DFT results

ωB97M(2)//PBE0-D3(BJ) run on gas-phase reaction BH2(OtBu) → BH2 + OtBu (remark: not checked against measurements) finished: BDE_298 = 592.0 kJ mol⁻¹
r2SCAN meta-GGA run on amorphous form of Ga2O3, Ga atom (neighbours O at 1.82, 1.82, 1.89 and 1.92 Å; nearest metal Ga at 2.87 Å; 3.89 Å from the defect) at an O vacancy (charge +1; the missing O was bonded to 3 Ga; nearest metals Ga at 1.9 Å, Ga at 2.0 Å, Ga at 2.2 Å, Ga at 3.1 Å and Ga at 3.3 Å) (remark: not checked against measurements; a learned potential made the glass; this method's Ga and In couplings were 30 to 70% too small in two measured radicals; the isotropic part lacks core polarization; this form is never the stable one in HSE06) finished: A_iso(⁶⁹Ga) = 77.5 MHz, ⁶⁹Ga principal hyperfine coupling (smallest in magnitude) = 75.0 MHz, intermediate-magnitude principal value of the ⁶⁹Ga hyperfine tensor = 75.5 MHz, largest-magnitude principal value of the ⁶⁹Ga hyperfine tensor = 81.9 MHz
optB88-vdW//rev-vdW-DF2 run on the reaction CH2CHC* → CHCHC* + H* on Mo(110) (remark: the same calculation in rev-vdW-DF2 missed its lab check) finished: forward barrier Ea,fwd, referenced to the adsorbed reactant = 0.47 eV
r2SCAN-D4//ωB97X-D3(BJ) run on reaction SbH2(NCO)(g) + e⁻ → SbH2(g) + NCO⁺(g) + 2e⁻ (remark: not checked against measurements) finished: 0 K thermochemical limit for the reaction = 14.78 eV